Simulation summary

MnFe$_5$Ge$_3$ in P$\bar{3}$1m, No. 162 / DFT (r2SCAN) (remark: the magnetic order is undecided) / magnetization M 1.25 μB/atom
CaGeN2 in Pca21 / hybrid DFT (HSE06) / mean atomic volume 13.5 Å^3/atom
Pb26HgSe27 in Fm-3m, no spin / HSEsol / formation energy from the elements -0.58 eV atom⁻¹
Na$_2$Hf$_2$Ti$_2$O$_9$ in P$\bar{3}$c1, No. 165 / DFT (r2SCAN) / G 46.7 GPa / elastic modulus 122 GPa
CsGdO$_2$ in P6$_3$/mmc, No. 194 / r²SCANh / mean atomic volume 19.0 Å^3/atom
Zr$_7$RhCdIn in P4/mmm, No. 123, V$_{In}^{0}$, In-rich growth conditions / DFT-PBEsol / energy of formation 3.93 eV
Cu$_7$Sb$_2$Te$_2$(001) slab in P4mm, No. 99, slab: large / DFT (r2SCAN) / fluorine adsorption energy calculated with the r²SCAN functional 0.15 eV
W2SeS3 in Cmce, (001) surface / DFT (r2SCAN) / γ$_{surf}$ 0.04 J/m2